r²SCAN+rVV10 predicts that W(110) on top of Sr-terminated orthorhombic perovskite-type SrZrO3(101) has a metal–substrate distance of 2.34 angstrom.
r²SCAN+rVV10 predicts that Na(110) on top of rhombohedral perovskite-type LaAlO3(10−14) has a metal–substrate distance of 1.72 angstrom.
r²SCAN+rVV10 gives Ta(110) on top of M′-fergusonite-type YTaO4(010) a metal–substrate distance of 1.42 angstrom.
r²SCAN+rVV10 predicts that In(101) on top of fluorite-type BaF2(110) has a metal–substrate distance of 2.90 angstrom.
r²SCAN+rVV10 gives Rh(111) on B2O3(01−11) (trigonal boria structure) a metal–substrate distance of 2.12 angstrom.
r²SCAN+rVV10 gives Ir(111) on top of Sr-terminated orthorhombic perovskite-type SrHfO3(101) a metal–substrate distance of 2.52 angstrom.
r²SCAN+rVV10 predicts that Pt(001) on top of orthorhombic perovskite-type NaTaO3(010) has a metal–substrate distance of 2.25 angstrom.
r²SCAN+rVV10 gives Ti(0001) on top of fluorite-type NiSi2(110) a metal–substrate distance of 2.07 angstrom.